HfIr₂Zn (No. 225), (110) surface plane, 11.0 Å thin film
functional: optB86b-vdW
work function: 4.76 eV

Nb₄CuGaC₂ (No. 187), (112̄0) surface plane, 4.7 Å thin film
functional: HSE12s
work function: 3.77 eV

La₈CuSn₂ (No. 2), (010) surface plane, 6.4 Å thin film
functional: DFT-PBEsol
work function: 3.22 eV

Hf₂Se (dihafnium selenide) (No. 194), (101̄0) surface plane, 11.8 Å thin film
functional: DFT-PBEsol
work function: 3.99 eV